DFT results

crystal; case; theory; remark; Eckart tunneling factor at the highest transition state (100 °C); Eckart tunneling factor at the highest transition state (200 °C); Eckart tunneling factor at the highest transition state (300 °C); Eckart tunneling factor at the highest transition state (400 °C)
the gas-phase protolysis Ru(EtCp)(dmpd) + HCOOH → Ru(EtCp)(HCOO) + Hdmpd; Hdmpd: 2,4-dimethyl-1,3-pentadiene, dmpd: 2,4-dimethylpentadienyl; ωB97M-V//ωB97X-D3(BJ); -; 1; 1; 1; 1
gas-phase reaction between ZnCl2 and SiH3 yielding ZnCl and SiH3Cl by abstraction; -; ωB97M-V//ωB97X-D3(BJ); -; 1; 1; 1; 1
gas-phase abstraction Rh(acac)3 + H → Rh(CH3C(O)CHC(CH2)O)(acac)2 + H2; acac: acetylacetonate; ωB97M-V//ωB97X-D3(BJ); -; 4.6; 2.5; 1.9; 1.6
gas-phase reaction SiCl3(CH2CH2CH3) + Si(OSiH3)3 → SiCl2(CH2CH2CH3) + SiCl(OSiH3)3; "second reactant: a molecular model of an E′ centre, which is a threefold Si with an unpaired electron; surface modeled: silica"; ωB97M-V//ωB97X-D3(BJ); -; 1; 1; 1; 1
vapor-phase ligand metathesis of SiF4 with AlH(CH3)2 giving SiHF3 and Al(CH3)2F; -; ωB97M-V//ωB97X-D3(BJ); -; 1; 1; 1; 1
gas-phase protolytic ligand exchange between Rh(CH2CHCH2)3 and (CH3)2NNH2 forming Rh(CH3N(CH3)NH)(CH2CHCH2)2 and CH3CHCH2; -; ωB97M-V//ωB97X-D3(BJ); -; 3.8; 2.2; 1.7; 1.5
gas-phase reaction of WOCl4 with SiH3N(CH3)2 to give WO(N(CH3)2)Cl3 and SiH3Cl; -; ωB97M-V//ωB97X-D3(BJ); -; 1; 1; 1; 1
gas-phase ligand exchange Ir(acac)(CO)2 + SiH(CH3)3 → IrH(CO)2 + Si(CH3)3(OC(CH3)(CHC(CH3)(O))); acac: acetylacetonate; ωB97M-V//ωB97X-D3(BJ); -; 1; 1; 1; 1
the gas-phase reaction HfI4 + SiH3NHSiH3 → Hf(N(SiH3)2)I3 + HI; "second reactant: a molecular model of an imide bridge; surface modeled: silicon nitride"; ωB97M-V//ωB97X-D3(BJ); another of the model's groups binds in the highest saddle, which may lie too low; 1.2; 1.1; 1.1; 1.1
gas-phase protolysis Ir(EtCp)(cod) + HCOOH → Ir(HCOO)(cod) + EtCpH; EtCpH: 1-ethylcyclopentadiene, cod: 1,5-cyclooctadiene; ωB97M-V//ωB97X-D3(BJ); -; 3.5; 2.3; 1.8; 1.5
gas-phase reaction Al(CH3CH(CH3)O)(CH3)2 + Si(NH2)(OSiH3)3 → Al(CH3)2(NH2) + Si(OSiH3)3(OCH(CH3)2); "second reactant: a molecular model of an amino group on oxide; surface modeled: silicon oxynitride"; ωB97M-V//ωB97X-D3(BJ); -; 1; 1; 1; 1
protolytic elimination of HF from InF3 + HCOOH to form In(HCOO)F2 in the gas phase; -; ωB97M-V//ωB97X-D3(BJ); -; 1; 1; 1; 1
protolytic elimination of HBr from BBr3 + HCl to form BBr2Cl in the gas phase; -; ωB97M-V//ωB97X-D3(BJ); -; 1.8; 1.4; 1.3; 1.2
gas-phase abstraction Si(CH3)3(N(CH3)2) + CH3 → Si(CH2)(CH3)2(N(CH3)2) + CH4; -; ωB97M-V//ωB97X-D3(BJ); -; 12; 4.2; 2.6; 2
the gas-phase abstraction In(CH3)3 + Cl → In(CH2)(CH3)2 + HCl; -; ωB97M-V//ωB97X-D3(BJ); -; 1; 1; 1; 1
the gas-phase reaction Hf(CH3O)3Cp + HOSiH2OSiH2OH → Hf(OSiH2OSiH2OH)(CH3O)3 + CpH; "second reactant: a molecular model of a pair of neighbouring silanols; surface modeled: silica"; ωB97M-V//ωB97X-D3(BJ); another of the model's groups binds in the highest saddle, which may lie too low; 1; 1; 1; 1